An O atom (bonded to 3 Ga; 2.53 Å from the defect) at interstitial H (charge +1; as a hydroxyl; nearest metals Ga at 2.5 Å, Ga at 2.5 Å, Ga at 2.8 Å, Ga at 2.8 Å and In at 3.0 Å) in amorphous multicomponent oxide with In, Ga and Zn cations in a mole ratio of 1:4:1 was studied in DFT-r2SCAN (remark: not checked against measurements; a learned potential made the glass; without the cell's charged background, about 0.2 eV higher per unit of positive charge; with the core hole its sign may differ), where its ΔE_B(O 1s, initial state) with respect to the pristine-film O average equals 0.17 eV and its initial-state ΔBE(O 1s) vs. the same atom without the defect equals 0.23 eV.
Within DFT-r2SCAN, an O atom (bonded to 1 In and 3 Ga; to 3 Ga without the defect; 3.34 Å from the defect) at interstitial H (charge -1; as a hydroxyl; nearest metals Ga at 2.4 Å, Ga at 2.6 Å, In at 2.6 Å, Ga at 2.7 Å and In at 3.0 Å) in amorphous indium-gallium oxide (1:2 In:Ga) (remark: not checked against measurements; a learned potential made the glass; metals trap two of the electrons, and in HSE06 such forms are almost never as stable as charge +1; without the cell's charged background, about 0.2 eV higher per unit of positive charge; with the core hole its sign may differ) is found to have a ΔE_B(O 1s, initial state) with respect to the pristine-film O average of 0.91 eV and an initial-state ΔBE(O 1s) vs. the same atom without the defect of 0.16 eV.
An O atom (bonded to 3 Ga; 3.76 Å from the defect) at interstitial H (charge +1; as a hydroxyl; nearest metals Ga at 2.4 Å, Ga at 2.5 Å, Ga at 2.5 Å, Zn at 3.0 Å and Ga at 3.1 Å) in amorphous Ga-Zn oxide (Ga:Zn = 5:1) was studied in DFT-r2SCAN (remark: not checked against measurements; a learned potential made the glass; without the cell's charged background, about 0.2 eV higher per unit of positive charge; with the core hole its sign may differ), where its ΔE_B(O 1s, initial state) with respect to the pristine-film O average equals 0.66 eV and its initial-state ΔBE(O 1s) vs. the same atom without the defect equals 0.16 eV.
An O atom (bonded to 3 In and 1 Zn; 3.08 Å from the defect) at interstitial H (charge -1; as a hydroxyl; nearest metals Zn at 2.4 Å, Zn at 2.5 Å, Zn at 2.7 Å, Zn at 2.8 Å and In at 2.8 Å) in amorphous indium-zinc oxide (1:5 In:Zn) was studied in DFT-r2SCAN (remark: not checked against measurements; a learned potential made the glass; it may ionize in a larger cell; metals trap two of the electrons, and in HSE06 such forms are almost never as stable as charge +1; includes a lasting rearrangement of the glass; without the cell's charged background, about 0.2 eV higher per unit of positive charge; with the core hole its sign may differ), where its ΔE_B(O 1s, initial state) with respect to the pristine-film O average equals -0.04 eV and its initial-state ΔBE(O 1s) vs. the same atom without the defect equals 0.07 eV.
Within DFT-r2SCAN, an O atom (bonded to 2 In and 1 Ga; 2.73 Å from the defect) at an O vacancy (charge +2; the missing O was bonded to 4 In; nearest metals In at 2.0 Å, In at 2.3 Å, In at 2.5 Å, In at 2.6 Å and In at 3.1 Å) in amorphous In-Ga-Zn oxide (In:Ga:Zn = 4:1:1) (remark: not checked against measurements; a learned potential made the glass; includes a lasting rearrangement of the glass; without the cell's charged background, about 0.2 eV higher per unit of positive charge; with the core hole its sign may differ) is found to have a ΔE_B(O 1s, initial state) with respect to the pristine-film O average of -0.22 eV and an initial-state ΔBE(O 1s) vs. the same atom without the defect of -0.18 eV.
An O atom (bonded to 1 In, 1 Ga and 2 Zn; 2.53 Å from the defect) at interstitial H (charge -1; as H on metal; nearest metals Zn at 1.7 Å, Ga at 1.8 Å, In at 2.6 Å, Ga at 3.0 Å and Zn at 3.0 Å) in amorphous In-Ga-Zn oxide (In:Ga:Zn = 2:1:3) was studied in DFT-r2SCAN (remark: not checked against measurements; a learned potential made the glass; usually not the lowest form at this charge; without the cell's charged background, about 0.2 eV higher per unit of positive charge; with the core hole its sign may differ), where its ΔE_B(O 1s, initial state) with respect to the pristine-film O average equals -0.09 eV and its initial-state ΔBE(O 1s) vs. the same atom without the defect equals -0.20 eV.
Within DFT-r2SCAN, an O atom (bonded to 4 Ga; 3.93 Å from the defect) at interstitial H (charge -1; as a hydroxyl; nearest metals Ga at 2.2 Å, Ga at 2.4 Å, In at 2.7 Å, In at 3.0 Å and Ga at 3.2 Å) in amorphous indium-gallium oxide (1:5 In:Ga) (remark: not checked against measurements; a learned potential made the glass; metals trap two of the electrons, and in HSE06 such forms are almost never as stable as charge +1; includes a lasting rearrangement of the glass; without the cell's charged background, about 0.2 eV higher per unit of positive charge; with the core hole its sign may differ) is found to have a ΔE_B(O 1s, initial state) with respect to the pristine-film O average of 0.35 eV and an initial-state ΔBE(O 1s) vs. the same atom without the defect of -0.05 eV.
An O atom (of a hydroxyl; neighbours Zn at 2.01 Å (which has 4 O), In at 2.17 Å (5 O); H at 0.968 Å; 0.97 Å from the defect) at interstitial H (charge +1; as a hydroxyl; nearest metals Zn at 2.4 Å, In at 2.7 Å, In at 2.8 Å, In at 3.0 Å and In at 3.5 Å) in amorphous indium-zinc oxide (5:1 In:Zn) was studied in DFT-r2SCAN (remark: not checked against measurements; a learned potential made the glass; without the cell's charged background, about 0.2 eV higher per unit of positive charge; with the core hole its sign may differ), where its ΔE_B(O 1s, initial state) with respect to the pristine-film O average equals 0.38 eV and its initial-state ΔBE(O 1s) vs. the same atom without the defect equals 1.06 eV.